Computed values

crystal & symmetry & system & functional & remark & density of states within about 0.2 eV of the Fermi energy [states/eV per atom] \\
\hline
Al2Cu & P-3m1 & (0001) surface, 6.2 Å film & DFT (PBE) & doubtful & 0.399 \\